Simulation summary

Crystal  Symmetry  Case  Functional  Remark  Result
BAs (F-43m) with 3.12% of the B atoms replaced by Sn (1.1×10²¹ cm⁻³)  -  neutral dopants on a regular lattice, r2SCAN cell of the dopant-free crystal, SOC off  TASK on r2SCAN geometries  the same calculation in HSE06 missed its lab check  m*_opt (undoped host, rigid bands, same electron concentration) 0.347 mₑ; unscreened plasma energy of the undoped host in the rigid-band approximation at the same electron concentration 2.13 eV
AlN  -  Ni(Al) center, charge -1, spin 1, about Cs symmetry, nucleus: Al with 4 N at 1.86 to 1.90 Å, 3.04 Å from the atom with the most spin  r2SCAN on HSE06 geometries  the isotropic part lacks core polarization  ²⁷Al isotropic hyperfine coupling constant 3.48 MHz; b(²⁷Al) = (A∥ − A_iso)/2 0.69 MHz
monoclinic HfO2  P21/c  Ti(Hf)–Si(Hf) pair, charge -1, spin 1/2, about C1 symmetry, nucleus: Hf with 7 O at 2.05 to 2.25 Å, 3.33 Å from the atom with the most spin  PBEsol on HSE06 geometries  -  site spin magnetisation (Voronoi-cell integration) 0.008 electrons
bare Re(0001)  -  etch step CH3F(g) → CH3 (on 3 Re) + F (on 3 Re) (CH3F breaking its C-F bond), 1.05 nm² cell  rev-vdW-DF2//r2SCAN+rVV10  not checked against measurements  activation energy Ea, referenced to the adsorbed state 1.14 eV; ΔETS (relative to the separated reactants) 0.87 eV; reverse barrier 2.55 eV; overall activation barrier (maximum energy increase from any state to a subsequent one) 1.14 eV
α-quartz SiO2(0001) with 9.7 geminal silanols per nm²  -  etch step (*O)SiCl3 + HCl(g) → *OH + SiCl4(g) (HCl breaking the last Si-O back bond; once the site has reacted with 1 HCl), 1.44 nm² cell  r2SCAN+rVV10  this method missed its lab check on barriers; a higher saddle may lie on the way  forward barrier from the adsorbed state 2.23 eV; ΔETS vs. isolated reactants 1.85 eV; ΔE‡_rev (adsorbed products → TS) 2.30 eV
monoclinic Ga2O3  -  Os(Ga) center, on Ga bonded to 6 O at 2.00 Å on average, magnetization 2 μB per cell at charge +1 and 1 μB per cell at charge 0  DD-r2SCAN  the host also self-traps holes; such values missed their lab check  0 K emission peak width (FWHM) for capture of a VBM hole by the 0 charge state 0.55 eV
cubic diamond (C)  -  Ba(C) center, charge state -2, free-carrier scattering neglected, defect concentration 1 × 10²⁰ cm⁻³  r2SCAN + T-matrix and Boltzmann transport  this method missed its lab check on dopants that give free carriers  mean rate of pure mass-difference scattering of phonons by defects at 4 THz 9.7 ns⁻¹; mean rate of pure mass-difference scattering of phonons by defects at 6 THz 270 ns⁻¹; mean rate of pure mass-difference scattering of phonons by defects at 8 THz 640 ns⁻¹; mean rate of pure mass-difference scattering of phonons by defects at 12 THz 92 ns⁻¹; mean rate of pure mass-difference scattering of phonons by defects at 16 THz 58 ns⁻¹; mean rate of pure mass-difference scattering of phonons by defects at 24 THz 76 ns⁻¹
Al(MeC(NMe)2)Cl2 adsorbed on Al-terminated NiAl(100)  -  Me-amd: N,N'-dimethylacetamidinate  r2SCAN+rVV10//rev-vdW-DF2  the same calculation in rev-vdW-DF2 missed its lab check  ΔE_ads (negative for stable adsorption) -3.74 eV; formation energy relative to Al(s), CH4(g), NH3(g), HCl(g) and H2(g) -2.34 eV
MgAl2O4 spinel  -  Y(Mg) center, optimal growth conditions for doping, Y at -1.83 eV and Mg at -0.74 eV on a chemical-potential scale where the pure elements are 0  r2SCAN with HSE06 band edges + a polaron self-interaction correction  not checked against measurements  formation energy in the 0 charge state with the Fermi level at the valence band maximum 3.84 eV
surface reaction OC(O)CHC(O)O(ads) + O(ads) → OC(O)CC(O)O(ads) + OH(ads) on Pt(111)  -  -  RPBE//rev-vdW-DF2  -  activation barrier with respect to the separately adsorbed reactants 1.57 eV
C2 on the (100) surface of iridium  -  -  rev-vdW-DF2  -  d(C_ads–Ir_surf), shortest 1.97 Å; d_C–C of the adsorbed species 1.39 Å
Ti5Si3  P63/mcm  vacancy-mediated migration of rhodium, substituting for Ti, as a complex with a vacant Ti site  RPBE on r2SCAN geometries  not checked against measurements; activation energies built on it missed their lab check  diffusion barrier along [001] 2.59 eV; Em (3D), upper bound 3.11 eV; peak energy of the highest impurity–vacancy exchange step, measured from the most strongly bound impurity–vacancy pair 2.53 eV
In-Ga-Zn oxide (amorphous, 1:4:1 metal atomic ratio)  -  Zn atom (with a share of the trapped electrons; neighbours O at 1.89, 1.96 and 2.49 Å; nearest metal Ga at 2.40 Å; 1.46 Å from the defect) at an O vacancy (charge 0; the missing O was bonded to 1 Ga and 2 Zn; nearest metals Zn at 1.5 Å, Ga at 1.7 Å, Zn at 1.9 Å, Ga at 3.2 Å and In at 3.6 Å)  r2SCAN  not checked against measurements; a learned potential made the glass; includes a lasting rearrangement of the glass; with the core hole its sign may differ  initial-state Zn 1s core-level binding energy shift relative to the Zn average in the defect-free film 1.37 eV; Zn 1s binding energy shift in the initial-state approximation, relative to the same atom without the defect 1.35 eV
SiC  F-43m  in compression along [111], other stresses relaxed  r2SCAN  -  transverse strain along [1-10] at 0.8% compressive strain 0.1 %; transverse strain along [1-10] at 2% compressive strain 0.2 %; transverse strain along [1-10] at 4% compressive strain 0.4 %; transverse strain along [1-10] at 6% compressive strain 0.7 %; transverse strain along [1-10] at 8% compressive strain 1.0 %; transverse strain along [1-10] at 10% compressive strain 1.3 %
wurtzite Zn0.67Mg0.33O with In on 4.17% of the cation sites and compensating vacancies on 2.08% of the cation sites  -  stress-free, one quasi-random Zn29Mg16In2O48 cell, lowest unconstrained path found for polarization reversal in 48 formula units  r2SCAN  not checked against measurements  transition-state energy for polarization switching, relative to the initial polar state 31.7 meV per formula unit
a-GaZnO (Ga:Zn = 1:1)  -  O atom (bonded to 3 Ga; 3.06 Å from the defect) at an O vacancy with one H 2.8 Å away (charge -1; as H on metal; the missing O was bonded to 2 Ga and 1 Zn; the metals nearest to the vacant site are Ga at 1.5 Å, Zn at 1.9 Å, Ga at 2.1 Å, Zn at 3.3 Å and Ga at 3.4 Å)  HSE06 on r2SCAN geometries  such values missed their lab check; a learned potential made the glass; metals trap two of the electrons; the sign means little, as η is near 1  ¹⁷O quadrupole coupling constant (C_Q) -4.96 MHz
near-interface arsenic vacancy in the Al2O3/In-terminated InAs(001) stack  -  8.2 Å into the InAs from interface 2, the lower cation-terminated (001) face of InAs against Al2O3, at a site bonded to 4 In  TASK  one site in one model; a charge may be bound only by the small cell; the same calculation in HSE06 missed its lab check  U_eff (q = -1) 1.10 eV
θ-Al2O3  -  V(O)–Hf(Al) pair, charge 0, spin 1/2, on the Al site with 6 O at a mean 1.93 Å and the O site with 3 Al at a mean 1.79 Å, about Cs symmetry, nucleus: O with 2 Al at 1.75 to 1.89 Å and 1 Hf at 2.07 Å, 2.07 Å from the atom with the most spin, mean of 2 alike  r2SCAN on HSE06 geometries  -  site spin magnetisation (Voronoi-cell integration) 0.043 electrons
single Y atom adsorbed on Rh(100)  -  -  RPBE  the same calculation in r2SCAN+rVV10 missed its lab check on barriers  ΔE_hop, easy direction 0.474 eV
pristine (110) face of RuAl  -  ordered monolayer of the phosphonic acid C12H24F3O3P (R-PO(OH)2 → RPO3H* + ½ H2, R = 12,12,12-trifluorododecyl), molecular coverage 3.99 nm⁻², 1 per periodic cell  rev-vdW-DF2  this kind of calculation missed its lab check; r2SCAN+rVV10's magnetism here may be an artefact; such tilts were far too large  tail tilt angle θ from the surface normal 46 °
MgO(111) hydroxylated to 13.1 bridging OH per nm²  -  band of the antisymmetric N-C stretch of CH3 bonded to N (3 modes per cell) at the reacting site after the step O-H* + Hf(NMe2)4 → O-Hf(NMe2)3* + HNMe2, simulation cell of 0.9 nm²  r2SCAN+rVV10  such values missed their lab check in r2SCAN+rVV10; the product may have lower forms  min. harmonic freq. in the band 1156 1/cm; harmonic vibrational frequency of the band's highest mode 1169 1/cm; harmonic vibrational frequency for an electric field normal to the surface 1157 1/cm; harmonic wavenumber for an electric field parallel to the surface 1164 1/cm
the gas-phase ligand exchange RuOF4 + BCl3 → RuOClF3 + BCl2F  -  -  ωB97M-V//ωB97X-D3(BJ)  not checked against measurements  ΔH of reaction at 298 K -98.2 kJ mol⁻¹; reaction Gibbs energy ΔrG at 100 °C and 1 bar -105.6 kJ mol⁻¹; reaction Gibbs energy ΔrG at 200 °C and 1 bar -107.5 kJ mol⁻¹; reaction Gibbs energy ΔrG at 300 °C and 1 bar -109.3 kJ mol⁻¹; reaction Gibbs energy ΔrG at 400 °C and 1 bar -111.2 kJ mol⁻¹
amorphous SiO2 with a monoclinic HfO2(001) overlayer  -  Hf atom (bonded to 6 O at 1.90 to 2.79 Å; 2.4 Å from the defect's centre; 0.9 Å into the monoclinic HfO2 from the interface) at an O vacancy (charge +2; 2.5 Å into the monoclinic HfO2 from the interface) in a stack  r2SCAN ΔSCF on HSE06 geometries  atoms' shifts narrowly missed their lab check; one small model of the interface; the frozen core made Hf's shifts 21% too large in test molecules  Hf 4f XPS peak shift on the binding-energy scale, measured from the mean position inside the defect-free monoclinic-phase HfO2 0.71 eV
Ru(Me-amd)2(CO)2 adsorbed on Ru(0001) precovered with 5.0 O per nm²  -  1.59 nm² cell, Me-amd: N,N'-dimethylacetamidinate  rev-vdW-DF2  -  work function shift upon adsorption -1.25 eV
H3PO4-promoted hydrolysis by water of the Si-O bond of a Si(CH2CH2CF3)(CH3)2-OSiH3 model cluster (silylated oxide or low-k film), aqueous  -  3 more waters included explicitly, 1 mol dm⁻³ etchant, proceeds directly with no adduct  r2SCAN-D4/SMD//B3LYP-D4  this method missed its lab check  effective activation Gibbs energy at 25 °C (maximum rise above the lowest preceding minimum, reactants included) 104.8 kJ mol⁻¹; common logarithm of the transition-state theory (TST) rate per bond per second in 1 molar etchant at 25 °C -5.6
wurtzite GaN  P63mc  Cd on Ga's site next to Si on Ga's site, in its lowest form at each charge  DD-r2SCAN  not checked against measurements  lowest eigenvalue of the elastic dipole tensor in charge state 0 (positive for lattice expansion) 2.7 eV; median of the three elastic dipole tensor eigenvalues for the defect with charge 0 (positive when the crystal tends to expand) 3.1 eV; highest principal component of the elastic dipole tensor, P_max (charge state 0, positive for expansion of the host) 5.3 eV
zircon-type ZrSiO4  -  H(i)–V(O) pair, charge -3, C1 symmetry, local vibrational mode: the highest of 3, mainly a stretch of Zr-H  RPBE at r2SCAN's lattice  -  harmonic vibrational frequency 1611 1/cm
interstitial H near the interface of orthorhombic Hf0.5Zr0.5O2(100) on amorphous Al2O3  -  5.4 Å into the amorphous Al2O3 from interface 2, bonded to 1 O at charge +1, bonded to 2 Al at charge -1  HISS  one site in one model; its depth differs with its charge; the same calculation in HSE06 missed its lab check  U_eff (q = 0) -3.41 eV
rhombohedral LaAlO3  -  H(i)–Si(Al) pair, charge 0, atom: Si with 6 O at 1.72 to 1.84 Å, part of the defect  r2SCAN  -  QTAIM atomic charge of Si in the ground state 3.22 e
TaN  P-62m  Zn(N) center, chemical potentials bounded by the elemental phases or spontaneous vacancy formation, competing compounds not considered  PBEsol on r2SCAN geometries  not checked against measurements; may not be converged with the cell's size  dissolution energy of Zn from bulk Zn (Ta-rich) 5.35 eV; dissolution energy of Zn from bulk Zn (N-rich) 8.03 eV
the gas-phase protolysis SiH3N(CH3)2 + (CH3)3CNH2 → SiH3NHC(CH3)3 + HN(CH3)2  -  -  transition-state theory with Eckart tunneling on ωB97M-V//ωB97X-D3(BJ)  this method missed its lab check on rates  log10 of the ratio of reaction rate to collision rate at 100 °C in the high-pressure limit -20.9; log10 of the ratio of reaction rate to collision rate at 200 °C in the high-pressure limit -18.0; log10 of the ratio of reaction rate to collision rate at 300 °C in the high-pressure limit -16.0; log10 of the ratio of reaction rate to collision rate at 400 °C in the high-pressure limit -14.6
a free-standing (001) film of 6 cation layers cut from polar orthorhombic (Pca21) Hf0.5Zr0.5O2  -  polar axis c, Hf and Zr in alternate planes, bare, faces named by its polarization as cut  LDA on r2SCAN+rVV10 geometries  not checked against measurements; the film left that phase as it relaxed, and what it became depends on the search  vacuum level difference between the polar faces (positive minus negative) 0.00 eV